First-principles data

rev-vdW-DF2 gives monoclinic ordered GaSe₀.₇₅S₀.₂₅ in Cm a mh* (harmonic average over directions) of 0.247 m₀.
DFT-PBE predicts that monoclinic Sr₂Bi₂O₅ in P2₁/c (on the lattice of Ba2Bi2O5) (remark: doubtful) has a mh* (harmonic average over directions) of 1.499 m₀.
DFT (r2SCAN) gives CaZn3O4 in Amm2 (-2% biaxial strain in the (010) plane) a mh* (harmonic average over directions) of 0.844 m₀, a strain energy of 6.734 meV/atom and a mean in-plane normal stress in the tension-positive convention of -3.907 GPa.
DFT-PBEsol gives trigonal GeSi₂ in P3̄m1 (+2% biaxial strain in the (0001) plane, other dimensions held) a mh* (harmonic average over directions) of 0.212 m₀, a strain energy of 10.69 meV/atom and a mean in-plane normal stress in the tension-positive convention of 4.001 GPa.
rSCAN gives tetragonal ordered AlP₀.₇₅As₀.₂₅ in I4̄2m (-1% biaxial strain in the (001) plane) a mh* (harmonic average over directions) of 0.347 m₀, a strain energy of 1.879 meV/atom and a mean in-plane normal stress in the tension-positive convention of -1.391 GPa.
DFT-PBEsol gives orthorhombic ordered Ba₀.₅Sr₀.₅HfO₃ in Amm2 (remark: doubtful) a mh* (harmonic average over directions) of 1.266 m₀.
AM05 gives trigonal YAl₄BN₆ in P3m1 a mh* (harmonic average over directions) of 0.739 m₀.
GFN1-xTB (tight binding) predicts that monoclinic HfSi₅C₆ in Pm (remark: doubtful) has a mh* (harmonic average over directions) of 4.338 m₀.